Calculated properties

We ran HSE06 on r²SCAN geometries on an H atom (neighbours Zn at 1.81 Å (which has 4 O), Zn at 1.88 Å (4 O); nearest O at 2.45 and 2.47 Å) with the most spin in its sphere at interstitial H (charge 0; as H on metal; nearest metals Zn at 1.8 Å, Zn at 1.9 Å, In at 2.5 Å, Ga at 2.8 Å and Zn at 3.4 Å) in a-InGaZnO₄ obtained at a quenching rate of 3 K ps⁻¹ (remark: a learned potential made the glass; the structure isn't a minimum in HSE06; this form is never the stable one in HSE06) and found that its net s spin on the atom (in its PAW sphere) is 0.246 electrons. When interstitial O paired with Si-site Zr in alpha-quartz silicon(IV) oxide (space group P3₂21) (net charge -2 e) is calculated with r2SCAN meta-GGA, the Bader charge of O (one atom 4.0 Å from the defect's centre) is -1.62 e, the Bader charge of O (one atom 4.7 Å from the defect's centre) is -1.61 e, the Bader charge of O (one atom 4.8 Å from the defect's centre) is -1.62 e and the Bader charge of O (one atom 5.5 Å from the defect's centre) is -1.60 e.